Pt diffusion in bulk Ru
functional: PBEsol
remark: the same calculation in r2SCAN missed its lab check
migration barrier of the pair of substitutional Pt and a vacancy on Ru sites: 2.51 eV